First-principles data

Formula; Space group; Case; Theory; Remark; Highest zone-center phonon frequency [cm-1]
Ag2CdGeSe2Te2; #5; ε = +1% along [010], all other strain components zero; PET-MAD-S 1.6 (machine-learned potential); without LO-TO splitting; 242
BaGeMn; #129; under biaxial strain of -3% in the (100) plane, other dimensions fixed; DFT-r2SCAN; "doubtful: this method may have relaxed the cell to another structure than the given one; without LO-TO splitting"; 219
O5PbTi2; #59; -; DFT-r2SCAN; without LO-TO splitting; 870
Rh10SnPb; C2/m; -1% uniaxial strain along [100]; PET-OMat-S (machine-learned potential); without LO-TO splitting; 216
AlPtTa; #216; -; DFT (LDA); without LO-TO splitting; 295
CaNiO6Ru; #149; in the BaRuNiO6 lattice; DFT-r2SCAN; without LO-TO splitting; 654
SnY2Zn6; #164; -; DFT-PBEsol; without LO-TO splitting; 213
AlCuGaTa; #47; -; DFT-r2SCAN; without LO-TO splitting; 356